DFT results

| Formula | Case | Theory | Remark | Core-level Hf 4f7/2 binding-energy shift (relative to the substrate's own line) [eV] | Initial-state part of the Hf 4f7/2 shift (relative to the substrate's own line) [eV] | Final-state (screening) part of the Hf 4f7/2 shift (relative to the substrate's own line) [eV] |
|---|---|---|---|---|---|---|
| hydroxylated monoclinic HfO2(001), with 7.6 bridging OH per nm² | surface Hf atom (bonded to 6 O, and to Br of the adsorbate; 1.1 Å below the adsorbate-free surface's top heavy atom) beside reacted HBr (split into Br (on Hf) and H (on O)), coverage 0.95 per nm² | r2SCAN ΔSCF on r2SCAN+rVV10 geometries | its lab check passed, but had no case like this; other products may be lower; less sure for a transition metal in a compound | 0.32 | 0.20 | 0.12 |